Compound	Symmetry	Case	Functional	Remark	Energy relative to the R3 ordering with 100% unlike pairs [meV atom⁻¹]
ScTi2VO6	R3, no. 146	R3 order with 62% unlike pairs	GGA-PBEsol	doubtful	-2.236
Mg2YAsO6	R3, no. 146	R3 order with 54% unlike pairs	AM05	doubtful: it includes the strain energy of another functional's geometry	-35.35
KYIn2Cl6	R3, no. 146	R3 order with 70% unlike pairs	PET-MAD-S 1.6 (machine-learned potential)	doubtful: it relaxed to a cell whose proportions differ from the given one's by over 8%	-0.834
LiNaPb2Cl6	R3, no. 146	R3 order with 25% unlike pairs	PET-OMAD-S (machine-learned potential)	-	12.10
Na2ScInCl6	R3, no. 146	R3 order with 38% unlike pairs	SevenNet-0 (machine-learned potential)	-	3.519
SnZnGe2O6	R3, no. 146	R3 order with 58% unlike pairs	SevenNet-l3i5 (machine-learned potential)	-	-17.29
NaLu2NbO6	R3, no. 146	R3 order with 25% unlike pairs	MACE-MPA-0 (machine-learned potential)	-	26.99
NaLiTa2O6	R3, no. 146	R3 order with 46% unlike pairs	HSE	doubtful: two programs disagree under PBEsol	18.88